orthorhombic Cd5(SH)S4Cl (Pmn21) by HSE06+D3 => calculated E_gap 2.29 eV
tetragonal YbBe2N2 (I4/mcm) by DFT (r2SCAN) => E_form -1.26 eV/atom
Rb2Zn6O7 (Pnnm) by r²SCAN+rVV10 => shear modulus of elasticity 44 GPa, elastic modulus 115 GPa
Cu2CdSnTe4 (I-42m), (001) surface by the study of adsorption in HSE06 (starting from r²SCAN+rVV10's structures) => E_ad of O using HSE06 1.98 eV, E_ad of S using HSE06 0.99 eV, difference in adsorption energies (O minus S) at the HSE06 level 1.00 eV
orthorhombic TiGa23Al8Sb32 (Cmm2) by r²SCAN+rVV10 => B_0 56 GPa
tetragonal Ba3Sc2O5F2 (I4/mmm) by hybrid DFT (HSE06) => calculated E_gap 4.23 eV
monoclinic cobalt(III) oxide (C2/m) by r²SCAN+U => net spin moment 0.00 μ_B/atom
Fe12(BO3)(CO3)11 (P1) by r²SCAN+U => V/N 9.8 Å^3/atom
tetragonal BaCoGa6 (P4/mmm), (112)-oriented surface, NSP calculation by DFT (PBEsol) => surface energy γ 0.99 J m-2
rhombohedral La6Ce3N10 (R-3m), He(i) by DFT (r2SCAN) => E_bind (single He interstitial) -1.19 eV, excess volume of the cell with one added He atom over the pristine cell 2.5 Å3, He-induced change in net cell magnetic moment (one atom added) 0.00 μB
HoBeSi (P-6m2) by DFT (r2SCAN) => r2SCAN logarithmically averaged phonon energy ħω_log 27.6 meV, r2SCAN product λ⟨ω²⟩ of EPC constant and mean square phonon frequency 410 meV²
Y5Ni6Pd6 (Imm2) by DFT (r2SCAN) (remark: the magnetic order is undecided) => maximum on-site magnetic moment 0.15 μB, magnetic polarization J 0.03 T, absolute value of the spin polarization at E_F 28 %, energy of the lowest non-ferromagnetic order relative to the ferromagnetic state 0.8 meV per magnetic atom
tetragonal Pd3Pb3Bi4 (I422) by r²SCAN+rVV10 => calculated E_gap 0.00 eV
Ag3CdAl2 (P-6m2), (10-10) surface by DFT (r2SCAN) => surface energy γ 0.80 J m-2
tetragonal Cu3AsTe4 (I-42m), (110)-oriented surface, sites: 1 by RPA, on RPBE's structures => H adsorption energy (RPA) -0.02 eV
NbWRe2 (Fm-3m) by DFT (r2SCAN) => V/N 15.8 Å^3/atom
monoclinic GaTi2VO8 (Pc) by hybrid DFT (HSE06) => calculated E_gap 3.01 eV
orthorhombic HfFeAl (Cmcm) by DFT (r2SCAN) => mass per unit volume 9.21 g cm⁻³, signed distance to the hull of all other phases (positive above) 17 meV/atom, E_coh per atom 5.26 eV/atom, total DOS at the Fermi energy 0.55 per eV per atom
tetragonal ScZrRuCu (P4/nmm), compare: mixture by PBEsol against the same mixture relaxed again => PBEsol energy relative to the mixture of competing phases 51 meV/atom
monoclinic In18GeSb6S35 (Pm), (111)-oriented surface by DFT (r2SCAN) (remark: perhaps lowered by a distortion) => surface energy γ 0.26 J m-2
tetragonal Zr2Co3Sn2 (P-4m2) by DFT (r2SCAN) => B_0 139 GPa
triclinic vanadium dioxide (P-1), (100)-oriented surface, on: cation by r²SCAN+U => E_ads(H2O) on a metal or metalloid ion -0.69 eV, E_ads(NH3) on a metal or metalloid ion -0.99 eV
tetragonal MoRu5Al7 (P4/nmm), (001)-oriented surface by DFT (r2SCAN) => surface energy γ 1.35 J m-2
TiV47Ga15BC16 (P1), (101) surface by DFT (r2SCAN) => surface energy γ 2.28 J m-2